Computed values

PBE0@PBE predicts that a 2D sheet of GeBi₂SeTe₃ (remark: doubtful) has an EA of 4.55 eV. RPBE gives a 2D sheet of SnSeS (in-plane strain: +1.5%, biaxial) an EA of 5.31 eV. PW91 gives a 2D sheet of GeSe (in-plane strain: +2%, biaxial) an EA of 3.60 eV. HSE06@PBE gives a sheet of HfZrP2F2 (remark: doubtful) an EA of 4.57 eV. DFT (PBEsol) gives a 2D sheet of YCl₃ an EA of 3.28 eV. revPBE gives a 2D sheet of In₆Se₅S (remark: doubtful) an EA of 4.52 eV. HSE06@PBE gives a 2D sheet of GaS (in-plane strain: -1.5%, biaxial) an EA of 3.29 eV. HSE06 hybrid DFT gives a sheet of ZrS2 an EA of 5.11 eV. DFT-LDA gives a 2D sheet of SnO an EA of 2.75 eV. r2SCAN meta-GGA gives a 2D sheet of GeBiSbTe₄ (remark: doubtful) an EA of 4.10 eV. DFT (PBEsol) gives a 2D sheet of NiPtO₄ (in-plane strain: +4%, biaxial) an EA of 6.72 eV. r2SCAN+rVV10 gives a 2D sheet of HfZrSn₂S₈ an EA of 5.29 eV.